La$_{2}$PtIn$_{8}$ (P4/mmm) by DFT-r2SCAN -> mean Bader effective charge Q$_{B}$ of La 1.24 e, mean Bader effective charge Q$_{B}$ of Pt -1.33 e, mean Bader effective charge Q$_{B}$ of In -0.14 e
NaPd2Ge2 (I4/mmm) by DFT-r2SCAN -> mean Bader effective charge Q$_{B}$ of Na 0.84 e, mean Bader effective charge Q$_{B}$ of Pd -0.48 e, mean Bader effective charge Q$_{B}$ of Ge 0.07 e
Tl(NO$_{3}$)$_{3}$·3H$_{2}$O (R-3) by r²SCAN+rVV10 -> mean Bader effective charge Q$_{B}$ of Tl 1.80 e, mean Bader effective charge Q$_{B}$ of N 0.89 e, mean Bader effective charge Q$_{B}$ of H 0.65 e, mean Bader effective charge Q$_{B}$ of O -0.69 e
Ni$_{3}$Mo$_{2}$O$_{8}$(SeO$_{3}$) (P-1) by r²SCAN+U -> mean Bader effective charge Q$_{B}$ of Ni 1.41 e, mean Bader effective charge Q$_{B}$ of Mo 2.84 e, mean Bader effective charge Q$_{B}$ of Se 2.05 e, mean Bader effective charge Q$_{B}$ of O -1.09 e
Sc$_{3}$CuN (Imma) by DFT-r2SCAN -> mean Bader effective charge Q$_{B}$ of Sc 1.51 e, mean Bader effective charge Q$_{B}$ of Cu -2.48 e, mean Bader effective charge Q$_{B}$ of N -2.03 e
C19H20O4 (P1) by r²SCAN+rVV10 -> mean Bader effective charge Q$_{B}$ of C 0.20 e, mean Bader effective charge Q$_{B}$ of H 0.05 e, mean Bader effective charge Q$_{B}$ of O -1.20 e
hexagonal LaCl$_{3}$ (P6$_{3}$/m) by r²SCAN+rVV10 -> mean Bader effective charge Q$_{B}$ of La 2.13 e, mean Bader effective charge Q$_{B}$ of Cl -0.71 e
C$_{8}$H$_{11}$ClCuN$_{2}$O$_{3}$S (P-1) by r²SCAN+rVV10 -> mean Bader effective charge Q$_{B}$ of Cl -0.64 e